Simulation summary

We ran HSE06 ΔSCF on r²SCAN+rVV10 geometries on an F atom (bonded to Si, and to Al of the surface; F-Si 1.74 Å, F-surface Al 1.84 Å) of intact adsorbed SiF4 on bare (0001) surface of α-Al2O3 (coverage 0.73 per nm²) (remark: not checked against measurements; partly dissociated, with a bond stretched by over 18%; a bond of the surface opens) and found that its F 1s binding energy shift relative to F bonded to Si in gas-phase SiF4 is -1.91 eV.
When As on Si's site next to F on O's site in alpha-quartz SiO2 [P3221] (charge -2, atom: F with 1 Si at 1.74 Å, part of the defect) is calculated with HSE06 ΔSCF on r²SCAN geometries (remark: such values missed their lab check, which had only other elements), the F 1s core-level binding energy shift relative to substitutional F on the O site in charge state +1 is -7.76 eV.
We ran PBEsol ΔSCF on r²SCAN+rVV10 geometries on an F atom (bonded to C; one of 3 alike) of intact adsorbed CF4 on (-111)-oriented monoclinic HfO2 after surface hydroxylation (2.3 × 10¹⁴ terminal and 2.3 × 10¹⁴ bridging OH groups/cm²) (coverage 0.76 per nm²) (remark: not checked against measurements) and found that its F 1s binding energy shift relative to F bonded to C in gas-phase CF4 is -0.81 eV.
When an F atom (in F4Hf; bonded to Hf; one of 3 alike) of reacted HfF4 (turned into ClF4Hf (with Cl from the slab, on Si)) on Cl–Si(100)(2×1) with one Si–Cl bond per dimer atom (coverage 0.85 per nm²) is calculated with PBEsol ΔSCF on r²SCAN+rVV10 geometries (remark: not checked against measurements; other products may be lower), the F 1s binding energy shift relative to F bonded to Hf in gas-phase HfF4 is -2.37 eV.
When an F atom (in F3S; bonded to S; F-S 1.63 Å; one of 2 alike) of reacted SF4 (split into F3S (on Ru) and F (on Ru)) on adsorbate-free Ru(0001) (coverage 0.99 per nm²) is calculated with RPBE ΔSCF on r²SCAN+rVV10 geometries (remark: not checked against measurements; other products may be lower), the chemical shift ΔE_b of the F 1s photoelectron line against its mean position for the different S-bonded F atoms in SF4 vapour, on adding the substrate's work function before adsorption is -4.16 eV.